| formula | symmetry | system | functional | remark | result |
|---|---|---|---|---|---|
| amorphous InGaZnO4 | - | O atom (neighbours Ga at 1.89 Å (which has 5 O), Zn at 1.99 Å (4 O), Zn at 2.06 Å (4 O), Ga at 2.10 Å (5 O); 2.58 Å from the defect) at an O vacancy holding two H (charge +1; as two H on metals; the missing O was bonded to 2 In, 1 Ga and 1 Zn; nearest metals Ga at 2.1 Å, In at 2.2 Å, Zn at 2.3 Å, In at 2.5 Å and Zn at 3.2 Å) | LAK on r²SCAN geometries | a learned potential made the glass; the structure isn't a minimum in HSE06; this form is never the stable one in HSE06 | contact hyperfine parameter for O-17 -31.1 MHz; principal value of A(¹⁷O) with the smallest magnitude -16.3 MHz; ¹⁷O HFC tensor principal value of intermediate magnitude -16.5 MHz; largest-magnitude principal value of the ¹⁷O hyperfine tensor -60.4 MHz |
| bixbyite In2O3 | Ia-3 | interstitial Fe, charge +2, 4 unpaired electrons | PBEsol (partly with r²SCAN force constants) + T-matrix | not checked against measurements; the defect's scattering is probably a little low; a weak resonance can come from the cell's size; leaves out scattering by the defect's spin or reorientation; rough, as an atom is too loosely held to be harmonic | phonon-scattering resonance frequency f_res 1.1 THz |